Simulation summary

At the hybrid DFT (HSE06) level, B on Si's site next to F on O's site in α-quartz SiO2 (space group P3221) (charge -1, spin 1/2, about C1 symmetry, nucleus: O with 2 Si at 1.61 Å, 3.91 Å from the atom with the most spin) (remark: this charge is never the stable one) shows an isotropic ¹⁷O hyperfine coupling a of -4.71 MHz, an axial ¹⁷O hyperfine coupling b (A∥ = a + 2b) of -0.66 MHz, a quadrupole coupling eQVzz/h of ¹⁷O of -5.34 MHz, a field-gradient asymmetry η of 0.31, a net spin on the atom (in its Voronoi cell) of 0.004 electrons and a net s spin on the atom (in its PAW sphere) of 0.001 electrons.